Within vdW-DF-cx, manganese(III) fluoride [Pm-3m] (antiferromagnetic order between adjacent (001) planes) is found to have a net magnetic moment of 0.00 μB per atom.

dicalcium stannide [Pnma] was studied in PBEsol+D3(BJ) (remark: doubtful: it includes the strain energy of another functional's geometry), where its formation energy equals -0.73 eV per atom.

Within DFT (r2SCAN), InNi8Ca3 [R3m] (pressure: 5 GPa) is found to have a change in volume of -3.934 %.

PdBaO3 [P6_3/mmc] was studied in hybrid DFT (HSE06), where its calculated band gap equals 3.27 eV.

Within SevenNet-0 (machine-learned potential), Ga3Ni4MgCa2 [P-4m2] is found to have a formation energy of -0.39 eV per atom.

GeSb2SeTe3 [Pm] ((001) biaxial strain, ε = -1%) was studied in rev-vdW-DF2 (remark: doubtful: the gap is so narrow that the bands may be crossed or inverted), where its calculated band gap equals 0.13 eV.

AgAuZr [I4mm] was studied in RPA@r2SCAN, where its formation energy equals -0.34 eV per atom.

Pt2SnHfTe8 [C2/m] was studied in r2SCAN+rVV10, where its volume equals 28.4 Å³ per atom.